DFT results

When an isolated Cu adatom on Mo(110) whose top layer contains Pt at a fraction of 1/4 is calculated with transition-state theory on PBEsol with r2SCAN+rVV10's prefactor (remark: not checked against measurements; the added element's arrangement is assumed; the prefactor is assumed, and may be tenfold off), the rate per path of exchange with a surface atom (25 °C) is 0.0046 s⁻¹, the rate per path of exchange with a surface atom (100 °C) is 4.2 s⁻¹, the rate per path of exchange with a surface atom (250 °C) is 10000 s⁻¹ and the rate per path of exchange with a surface atom (400 °C) is 770000 s⁻¹.

We ran ωB97M(2)//PBE0-D3(BJ) on the gas-phase reaction Sn(tfac)2 → Sn(tfac) + tfac (tfac: trifluoroacetylacetonato) (remark: not checked against measurements) and found that its bond dissociation enthalpy at 298 K is 377.9 kJ/mol.

When a Hf atom (in C5H5Hf; bonded to 5 C, and to 3 O of the surface) of the adsorbed product of the step O-H* + (O)2Hf(C5H5)(NMe2)* → (O)3Hf(C5H5)* + HNMe2 (earlier: HfCp(NMe2)3 binds at O-H and loses NMe2 as HNMe2, then the grafted group loses NMe2 as HNMe2 to another O-H) on amorphous SiO2 with 4.1 OH per nm² (coverage 0.69 per nm²) is calculated with HSE06 ΔSCF on r2SCAN+rVV10 geometries (remark: not checked against measurements; one small patch, and a learned potential made the glass; the surface is metastable, as it has a lower form; the product may have lower forms; less sure for a transition metal in a compound), the core-level Hf 4f7/2 binding-energy shift (relative to Hf bonded to 3 N and 5 C in gaseous HfCp(NMe2)3) is 2.32 eV.

When an O–Al defect pair (Oᵢ–Al_Si) in beta-Si₃N₄ [P6₃/m, no. 176] (charge +1, spin 1, about C1 symmetry, nucleus: Si with 4 N at 1.71 to 1.78 Å, 1.78 Å from the atom with the most spin) is calculated with DD-PBE0 on HSE06 geometries, the net spin on the atom (in its Voronoi cell) is -0.001 electrons.

When the aqueous cleavage of the Ge-O bond of GeH(GeH3)2-OH (a cluster model of germanium) by H3PO4 (3 further explicit waters, etchant at 1 mol/L, associative path) is calculated with ωB97M-V/SMD//B3LYP-D4 (remark: this method missed its lab check; rough, as its top isn't a saddle), the gas-phase electronic part of the Gibbs energy barrier at 25 °C is -9.1 kJ/mol, the continuum solvation part of the Gibbs energy barrier at 25 °C is 0.1 kJ/mol, the zero-point part of the Gibbs energy barrier at 25 °C is 4.3 kJ/mol, the thermal enthalpy part of the Gibbs energy barrier at 25 °C is 2.4 kJ/mol and the entropic (-TΔS) part of the Gibbs energy barrier at 25 °C is 49.1 kJ/mol.

We ran r2SCAN+rVV10 on a C atom (bonded to N and 2 C) of intact adsorbed aniline on clean Ru(0001) (adsorption density 0.99 nm⁻²) and found that its bond length C-N is 1.41 Å, its bond length C-C is 1.43 Å and its height above the adsorbate-free surface's top heavy atom is 2.1 Å.

When Ti on Ga's site in beta-Ga2O3 [C2/m] (octahedral Ga site, charge +1, no free-carrier scattering, 1e20 defects/cm³, 300 K, relaxation-time approximation) is calculated with r2SCAN + T-matrix and Boltzmann transport (remark: this method missed its lab check on dopants that give free carriers; the defect's scattering is probably a little low; the change in the bonds probably reaches beyond the atoms calculated), the phonon frequency (below which 50% of the heat is carried) is 2.2 THz and the phonon mean free path (below which 50% of the heat is carried) is 83 nm.

When an O atom (bonded to 2 Ga and 2 Zn at 1.89 to 2.09 Å) in amorphous In-Ga-Zn-O (In:Ga:Zn = 1:1:2) (quenched structure 6, no defects) is calculated with LAK on r2SCAN geometries (remark: such values missed their lab check; a learned potential made the glass), the quadrupole coupling C_Q of ¹⁷O is 2.10 MHz.

When an O atom (bonded to 3 In and 1 Zn; 3.08 Å from the defect) at interstitial H (charge +1; as a hydroxyl; nearest metals Ga at 2.3 Å, Zn at 2.6 Å, In at 2.8 Å, In at 2.9 Å and In at 3.0 Å) in InGaZnO₄ (amorphous) is calculated with DFT (r2SCAN) (remark: not checked against measurements; a learned potential made the glass; includes a lasting rearrangement of the glass; without the cell's charged background, about 0.2 eV higher per unit of positive charge; with the core hole its sign may differ), the initial-state O 1s binding-energy shift (relative to its element's mean in the defect-free film) is -0.03 eV and the initial-state O 1s binding-energy shift (relative to the same atom without the defect) is 0.01 eV.

When Al_5 cluster on the clean MgO(100) surface (lowest-energy structure found, unreacted with the surface) is calculated with r2SCAN+rVV10 (remark: this method missed its lab check; the program warned about an electronic state), the binding energy per atom against isolated adatoms (positive if bound) is 1.15 eV, the energy to detach one atom as an isolated adatom is 1.11 eV, the energy per atom relative to the bulk metal is 1.12 eV, the binding energy per atom against free atoms (positive if bound) is 2.62 eV and the energy to split into adsorbed clusters of 3 and 2 atoms is 1.94 eV.

When vacancy-mediated Hf diffusion in CuAl₂ [I4/mcm, no. 140] (substitutional on the Al site, paired with V_Al) is calculated with PBEsol on r2SCAN geometries (remark: the same calculation in r2SCAN missed its lab check), the activation energy of diffusion at a fixed vacancy concentration is 0.57 eV.

When SiF adlayer/HfSi(210) (Si-terminated, b < c < a) (in-plane cell area 1.07 nm²) is calculated with optB88-vdW//rev-vdW-DF2 (remark: not checked against measurements; at best metastable in rev-vdW-DF2), the mean formation energy per adsorbate (0.9 per nm², against HF(g), SiH4(g) and H2(g)) is -1.26 eV.